Computed values

With r²SCAN+D4, we obtain for monoclinic Al2GaSe5TeTl3 [Cm] a mixing energy relative to Tl3Ga3Se5Te and Tl3Al3Se5Te in the Cm structure of -12.37 meV per atom.